compound & space group & theory & transverse speed of sound in a polycrystal [km/s] & elastic Debye temperature [K] \\
\hline
tetragonal C$_{2}$GeSi$_{4}$Sn & No. 82 & r2SCAN+D3(BJ) & 4.628 & 606.8 \\
rhombohedral CdMgO$_{6}$Ti$_{2}$ & No. 146 & MACE-MPA-0 (machine-learned potential) & 3.434 & 511.0 \\